Computed values

Within GGA-PBEsol, a neutral I vacancy (site 1 of 3) in a sheet of HgI2 (24-atom cell, Hg-rich) is found to have a formation energy of 1.3 eV.